{"compound": "low-density amorphous structure of InGaZnO4 at 5.24 grams per cubic centimetre", "system": "O atom (bonded to 1 In, 1 Ga and 1 Zn; 3.65 Å from the defect) at interstitial H (charge +1; as a hydroxyl; nearest metals Ga at 2.3 Å, Zn at 2.6 Å, In at 2.6 Å, Zn at 3.1 Å and Zn at 3.4 Å)", "method": "LAK on r2SCAN geometries", "remark": "such values missed their lab check; a learned potential made the glass", "quadrupole coupling C_Q of ¹⁷O [MHz]": 4.77}